Calculated properties

formula; space group; theory; result
cubic In3GaP4; P-43m; GGA-PBEsol; "shear modulus (Hill average) 35.73 GPa; Young's modulus (Hill average) 91.68 GPa; elastic constant C11 102.3 GPa; elastic constant C12 54.52 GPa; elastic constant C44 46.80 GPa"
tetragonal CsSrAl7Ge; P4mm; PET-OMat-S (machine-learned potential); "shear modulus (Hill average) 13.94 GPa; Young's modulus (Hill average) 37.72 GPa; elastic constant C11 68.52 GPa; elastic constant C12 22.84 GPa; elastic constant C13 31.52 GPa; elastic constant C33 77.37 GPa"
monoclinic ZrMo3N4; P2/m; MACE-MPA-0 (machine-learned potential); "shear modulus (Hill average) 152.7 GPa; Young's modulus (Hill average) 398.3 GPa"
orthorhombic Fe3Co2Pd; Cmmm; PET-OMat-S (machine-learned potential); "shear modulus (Hill average) 49.81 GPa; Young's modulus (Hill average) 135.7 GPa"